hydroxylated monoclinic HfO2(-111), with 2.3 terminal OH and 2.3 bridging OH per nm², surface Hf atom (bonded to 6 O, and to N of the adsorbate; 1.5 Å below the adsorbate-free surface's top heavy atom) beside the adsorbed product of the step O-H* + O-Hf(NMe2)3* → (O)2Hf(NMe2)2* + HNMe2 (earlier: Hf(NMe2)4 binds at O-H and loses NMe2 as HNMe2), coverage 0.76 per nm² | PBEsol ΔSCF on r2SCAN+rVV10 geometries (remark: its lab check passed, but had no case like this; the product may have lower forms; less sure for a transition metal in a compound) | binding energy offset of the hafnium 4f7/2 photoemission peak from the substrate's own peak: -0.07 eV